Compound, Symmetry, System, Method, Result
CdMg4S2Se3, I-4m2, -, r²SCAN, volume 25.2 Å³/atom
Mg2CdZnS4, P3m1, -, HSE, theoretical band gap 3.04 eV
BaCa₂NP, P4/mmm, at 6 GPa, DFT-LDA, volume 21.3 Å³/atom
MgAl₂O₄ spinel, Fd-3m, +1.5% axial strain along [111] at fixed cross-section, GGA-PBEsol, "median energy of the optical transitions 12.32 eV; energy relative to the unstrained cell 2.312 meV/atom; uniaxial stress, positive in tension 5.612 GPa"